Simulation summary

At the r2SCAN+D4+SOC level, neutral indium on the tellurium site (site 3 of 5) in a sheet of InSb5Se4Te5 (30-atom host supercell, chemical potentials taken from the elemental phases) (remark: doubtful: it includes the strain energy of another functional's geometry) shows a defect formation energy of 1.48 eV.
According to r2SCAN meta-GGA, a neutral antimony-site vacancy in In3La10Sb3 (space group P-62m) (32-atom host supercell, chemical potentials taken from the elemental phases) has a defect formation energy of 4.05 eV.
At the r2SCAN meta-GGA level, a neutral Nb vacancy in TiNb2Ge2 (space group P4/mbm) (30-atom cell, from the pure elements) shows a defect formation energy of 2.56 eV.
According to PET-MAD-S 1.6 (machine-learned potential), the neutral copper interstitial in AlIn5As6 (space group R3) (24-atom host supercell, chemical potentials taken from the elemental phases) has a defect formation energy of 1.16 eV.